PBE+D3(BJ) predicts that a two-dimensional structure of Janus PtSSe [P3m1] (4 layers) has a mean distance to the closest neighbouring atom of 2.449 Å, a thickness excluding van der Waals radii of 16.84 Å and an average spacing between neighboring layers of 4.771 Å. DFT (PBEsol) gives the HgZnSSe (11-20) surface [P3m1] (10.1 Å film) a mean distance to the closest neighbouring atom of 2.406 Å, a film thickness (nucleus to nucleus) of 9.201 Å and a separation of the closest pair of atoms of 2.249 Å. DFT (PBE) predicts that the (0001) surface of alpha-quartz SiO2 [P3221] (7.4 Å film) has a mean distance to the closest neighbouring atom of 1.592 Å, a film thickness (nucleus to nucleus) of 6.662 Å and a separation of the closest pair of atoms of 1.526 Å. DFT (PBEsol) predicts that the Fe2Ni (010) surface [Immm] (5.1 Å film) has a mean distance to the closest neighbouring atom of 2.443 Å, a film thickness (nucleus to nucleus) of 3.375 Å and a separation of the closest pair of atoms of 2.426 Å. DFT (r2SCAN) gives the (110) surface of zinc-blende InSb [F-43m] (9.4 Å film) a mean distance to the closest neighbouring atom of 2.826 Å, a film thickness (nucleus to nucleus) of 7.579 Å and a separation of the closest pair of atoms of 2.813 Å. DFT (PBE) predicts that the (001) surface of MnP-type PdSi [Pnma] (15.4 Å film) has a mean distance to the closest neighbouring atom of 2.447 Å, a film thickness (nucleus to nucleus) of 14.32 Å and a separation of the closest pair of atoms of 2.422 Å. DFT (PBEsol) predicts that the TiN (001) surface (6.3 Å film) has a mean distance to the closest neighbouring atom of 2.042 Å, a film thickness (nucleus to nucleus) of 4.350 Å and a separation of the closest pair of atoms of 1.975 Å. DFT (PBEsol) predicts that the InAl6 (100) surface [C2/m] (4.7 Å film) has a mean distance to the closest neighbouring atom of 2.774 Å, a film thickness (nucleus to nucleus) of 4.022 Å and a separation of the closest pair of atoms of 2.746 Å. DFT (PBEsol) gives a two-dimensional structure of WTe2 a mean distance to the closest neighbouring atom of 2.741 Å, a thickness excluding van der Waals radii of 4.194 Å and a mean interatomic distance between tungsten and its 8 nearest neighbouring atoms of 2.776 Å. DFT (PBEsol) predicts that a (11-20)-oriented film of LuB2 (about 10 Å thick, with Y for the outermost Lu) has a mean distance to the closest neighbouring atom of 2.025 Å, a thickness excluding van der Waals radii of 8.508 Å and a nearest-neighbour distance from a substitution site to the rest of the slab of 2.718 Å. DFT (PBEsol) predicts that the ordered Ga0.4Al0.6 (010) surface [Immm] (6.2 Å film) has a mean distance to the closest neighbouring atom of 2.797 Å, a film thickness (nucleus to nucleus) of 4.336 Å and a separation of the closest pair of atoms of 2.756 Å. DFT (PBE) predicts that the (110) surface of PbSnO2 [Imma] (7.9 Å film) has a mean distance to the closest neighbouring atom of 2.190 Å, a film thickness (nucleus to nucleus) of 5.927 Å and a separation of the closest pair of atoms of 2.145 Å. DFT (PBE) gives a (010)-oriented film of FeB (about 7 Å thick, with Co for the outermost Fe) a mean distance to the closest neighbouring atom of 1.922 Å, a thickness excluding van der Waals radii of 5.778 Å and a nearest-neighbour distance from a substitution site to the rest of the slab of 2.038 Å. DFT (PBEsol) predicts that the ordered Ge0.25Si0.75O2 (001) surface [Immm] (9.1 Å film) has a mean distance to the closest neighbouring atom of 1.754 Å, a film thickness (nucleus to nucleus) of 8.394 Å and a separation of the closest pair of atoms of 1.689 Å. DFT (PBE) predicts that the ordered Mg0.5Cd0.5Te (11-20) surface [R3m] (9.3 Å film) has a mean distance to the closest neighbouring atom of 2.785 Å, a film thickness (nucleus to nucleus) of 7.502 Å and a separation of the closest pair of atoms of 2.761 Å. DFT (PBEsol) predicts that the (110) surface of OsRuB4 [Pmm2] (9.7 Å film) has a mean distance to the closest neighbouring atom of 1.903 Å, a film thickness (nucleus to nucleus) of 8.065 Å and a separation of the closest pair of atoms of 1.752 Å. DFT (PBEsol) gives the (010) surface of In2GaPAs2 [Cm] (6.2 Å film) a mean distance to the closest neighbouring atom of 2.455 Å, a film thickness (nucleus to nucleus) of 4.759 Å and a separation of the closest pair of atoms of 2.314 Å. DFT (PBE) gives the ordered PbS0.75Se0.25 (10-10) surface [R-3m] (4.9 Å film) a mean distance to the closest neighbouring atom of 2.778 Å, a film thickness (nucleus to nucleus) of 3.231 Å and a separation of the closest pair of atoms of 2.715 Å. DFT (PBEsol) gives a (111)-oriented film of CeAl3 (about 10 Å thick, with Mg for the outermost Ce) a mean distance to the closest neighbouring atom of 2.873 Å, a thickness excluding van der Waals radii of 7.268 Å and a nearest-neighbour distance from a substitution site to the rest of the slab of 2.956 Å. DFT (PBE) predicts that the (11-20) surface of NaAuTe [P63/mmc] (4.7 Å film) has a mean distance to the closest neighbouring atom of 2.762 Å, a film thickness (nucleus to nucleus) of 3.319 Å and a separation of the closest pair of atoms of 2.627 Å. PBE+D3(BJ) gives a two-dimensional structure of ordered Sb2Se1.5Te1.5 [Pm] (2 layers) a mean distance to the closest neighbouring atom of 2.878 Å, a thickness excluding van der Waals radii of 17.08 Å and an average spacing between neighboring layers of 9.741 Å. DFT (PBE) predicts that the rock-salt LiI (110) surface (17.0 Å film) has a mean distance to the closest neighbouring atom of 2.847 Å, a film thickness (nucleus to nucleus) of 15.20 Å and a separation of the closest pair of atoms of 2.744 Å. DFT (r2SCAN) predicts that a two-dimensional structure of HfSn3Te4S4 has a mean distance to the closest neighbouring atom of 2.695 Å, a thickness excluding van der Waals radii of 3.832 Å, an a of 3.790 Å, a lattice constant b of 13.68 Å, a mean interatomic distance between sulfur and its 3 nearest neighbouring atoms of 2.611 Å and a mean interatomic distance between tellurium and its 3 nearest neighbouring atoms of 2.910 Å. DFT (PBEsol) predicts that the B20 CrSi (001) surface (4.5 Å film) (remark: doubtful) has a mean distance to the closest neighbouring atom of 2.239 Å, a film thickness (nucleus to nucleus) of 2.733 Å and a separation of the closest pair of atoms of 2.146 Å.